Calculated properties

Calculations on Cu grown by thermal ALD on Cu(111) from Cu(dmap)2/SiH(CH3)3 (doses: 10 Pa for 2 s then 100 Pa for 10 s, with 5 s purges, dmap: 1-dimethylamino-2-propoxide) with a mean-field microkinetic model on r2SCAN+rVV10//rev-vdW-DF2 (worse than guessing on published processes) (remark: this model missed its lab check; depends on steps whose barriers are unknown; deposition by the precursor itself is probably false at low temperatures; the precursor already loosens a ligand as it lands; the model has no sink for the precursor's carbon, so any that stays limits growth; unlimited, CVD-like growth from an endless supply of gas, with solid C favoured) yield a net Cu GPC at 300 °C of 82000 atoms/nm² and a net Cu GPC at 400 °C of 120000 atoms/nm².